With r2SCAN+D4, we obtain for CS$_{14}$ in R-3m, #166 (under an applied pressure of 3 GPa) (remark: doubtful) a mean electron mass of 1.26 electron masses.
With DFT-PBEsol, we obtain for CsK$_2$I$_3$ in P-3m1, #164 a mean electron mass of 0.33 electron masses.
Calculations on Cd$_3$HfSe$_2$Br$_6$ in P2$_1$/c, #14 with DFT-r2SCAN (remark: doubtful) yield a mean electron mass of 0.86 electron masses.
Calculations on β-V$_2$O$_5$ ((001) biaxial strain, ε$_∥$ = +2%, ε$_⊥$ = 0) with rev-vdW-DF2 (remark: doubtful) yield a mean electron mass of 1.14 electron masses.
With DFT-r2SCAN, we obtain for Sr$_3$RhC$_3$P$_2$N in Pm, #6 (remark: doubtful: the gap is so narrow that the bands may be inverted) a mean electron mass of 2.29 electron masses.
Calculations on Ga$_7$P$_3$As$_3$Sb in Imm2, #44 with AM05 yield a mean electron mass of 0.06 electron masses.
With rev-vdW-DF2, we obtain for a nanosheet of WMo$_2$S$_6$ (biaxially strained in plane by +1.5%) a mean electron mass of 0.35 electron masses.
With TASK, we obtain for CsMg$_3$ZnSbAs$_2$ in Pmm2, #25 a mean electron mass of 0.25 electron masses.